DFT results

| formula | space group | theory | remark | result |
|---|---|---|---|---|
| ordered In0.75Ga0.25P | #8 | r2SCAN | - | cell volume per atom 24 A^3/atom |
| TaNb2B2 | #127 | PBE | - | cell volume per atom 13 A^3/atom |
| ordered Hf0.5Zr0.25Ti0.25O2 | #111 | PBE | - | maximum zone-centre vibrational frequency of the computational cell 717.0 cm^-1 |
| In6Te2SeS3 | Cm | PBE+D3(BJ) | doubtful: the gap is so narrow that the bands may be inverted | me* 0.08 m_0 |